{"compound": "Ni5Ge", "space_group": "C2/m, no. 12", "system": "(100) surface, 3.7 Å slab", "method": "PBEsol", "electronic density of states near the Fermi level (within about 0.2 eV) [states/eV per atom]": 1.380, "degree of spin polarisation around E_F [%]": -60.83, "maximum spin magnetic moment on a single atom [Bohr magnetons]": 0.439}
{"compound": "Hf3Ru2Ir", "space_group": "P4/mmm, no. 123", "system": "(110) surface, 9.2 Å slab", "method": "r2SCAN+SOC", "electronic density of states near the Fermi level (within about 0.2 eV) [states/eV per atom]": 0.419}
{"compound": "Ga4Al2N5P", "space_group": "Cm", "system": "C substituting for P, 1 in 6", "method": "optPBE-vdW", "remark": "doubtful", "calculated widest gap in the density of states around E_F [eV]": 0.247}
{"compound": "double perovskite Sr2IrCuO6", "system": "(100) surface, 5.3 Å slab", "method": "PBEsol+SOC", "remark": "not the ground state", "maximum spin magnetic moment on a single atom [Bohr magnetons]": 0.000}